{"compound": "Mg3CdTe4", "space_group": "P-43m", "system": "interstitial P, an ordered alloy", "method": "r2SCAN+rVV10", "Bader charge of the P atom (defect charge +1) [e]": -0.38, "Bader charge of the P atom (defect charge -1) [e]": -1.17}